We ran r²SCAN on CuTa8 [No. 139] and found that its lowest optical phonon at the zone centre (negative if imaginary) is 83.00 cm⁻¹.

When LiLaS2 [P-3m1] is calculated with SevenNet-0 (machine-learned potential), the lowest optical phonon at the zone centre (negative if imaginary) is -139.0 cm⁻¹.

When Ru2CoAl3 [P4/mmm] is calculated with HSE06, the lowest optical phonon at the zone centre (negative if imaginary) is 131.8 cm⁻¹.

We ran PBEsol on AgLiSe [No. 194] and found that its lowest optical phonon at the zone centre (negative if imaginary) is -81.61 cm⁻¹.